Computed values

Formula & Symmetry & Theory & Resistivity times mean free path along worst axis [×10⁻¹⁶ Ω m²] \\
\hline
V$_{3}$CrAl & C2/m & r²SCAN & 41.0 \\
Ni3ZnGa3 & R-3m & r²SCAN & 8.35 \\